First-principles data

CsLi<sub>3</sub>Gd<sub>2</sub>Te<sub>5</sub> (Cmcm, no. 63)
functional: PBE+U
mean atomic volume: 32.4 A^3/atom

MgZn3Se4 (Pm-3m)
functional: GGA-PBEsol
mean atomic volume: 18.7 A^3/atom

HfZr<sub>2</sub>Zn (Fm-3m, no. 225)
functional: PET-OMat-S (machine-learned potential)
mean atomic volume: 20.5 A^3/atom

ordered In<sub>0.5</sub>Ga<sub>0.5</sub>Sb (P3m1, no. 156)
functional: rVV10
mean atomic volume: 33.6 A^3/atom

Mg3Cd3Sb4 (P-42m)
functional: GGA-PBEsol
mean atomic volume: 29.4 A^3/atom

Ga<sub>5</sub>AlAs<sub>6</sub> (Cm, no. 8), +1.6% uniaxial strain along [001]
functional: GFN1-xTB (tight binding)
mean atomic volume: 23.8 A^3/atom

ordered Ca<sub>0.5</sub>Sr<sub>0.5</sub>TiO<sub>3</sub> (P4/mmm, no. 123)
functional: GGA-PBE
mean atomic volume: 12.0 A^3/atom

PdPtCo<sub>2</sub>O<sub>4</sub> (C2/m, no. 12), +2% biaxial strain in the (010) plane
functional: LDA
mean atomic volume: 10.0 A^3/atom